Computed values

Compound  Space group  Case  Method  Formation energy from the elements [eV/atom]  expt.
Hf3P2  Pnma  -  r²SCAN  -1.3  -
monoclinic Hf<sub>18</sub>BC<sub>12</sub>O<sub>5</sub>  #8  non-spin-polarized  r²SCAN  -1.6  -
tetragonal WCr<sub>2</sub>  #139  -  r²SCAN  0.2  -
trigonal In<sub>2</sub>Te  #164  -  r²SCAN+rVV10  -0.3  In2Te (phase not stated): formation enthalpy -19 kcal/mol (298 K)
olivine-type LiInSiO<sub>4</sub>  -  -  r²SCAN  -2.5  -
C11b FeAl<sub>2</sub>  -  -  r²SCAN  -0.3  FeAl2 (P-1): formation enthalpy -81.46 kJ/mol (298 K)
BaPt  P63/mmc  -  r²SCAN+rVV10  -0.9  -
tetragonal Ni<sub>2</sub>CuIn  #139  -  r²SCAN  -0.1  -
hexagonal CaHg<sub>3</sub>  #194  -  r²SCAN+rVV10  -0.5  formation enthalpy -180 kJ/mol (298 K, Knudsen effusion mass spectrometry)
tetragonal ZrTaN<sub>2</sub>  #123  -  r²SCAN+rVV10  -1.5  -
trigonal TlMo<sub>6</sub>O<sub>17</sub>  #164  -  r²SCAN  -2.1  -
RbCuSn3  I4mm  -  r²SCAN  -0.1  -
orthorhombic La<sub>3</sub>Al<sub>4</sub>  #71  -  r²SCAN  -0.4  -
orthorhombic RaErAuSe<sub>3</sub>  #63  -  r²SCAN+rVV10  -1.7  -
tetragonal HfAu<sub>2</sub>  #139  -  PBEsol  -0.6  -
BiSbTe3  R3m  -  r²SCAN+rVV10  -0.2  -